First-principles data

compound	case	functional	remark	transport cross-section σ_tr at E = 100 eV [Å²]	transport cross-section σ_tr at E = 300 eV [Å²]	transport cross-section σ_tr at E = 1000 eV [Å²]	transport cross-section σ_tr at E = 3000 eV [Å²]
Hf–Tl pair (neutral atoms, isolated)	lowest electronic state found, classical scattering by the repulsive part of the potential, by centre-of-mass energy	scalar-relativistic ωB97M-V	not checked against measurements	5.85	3.79	2.24	1.31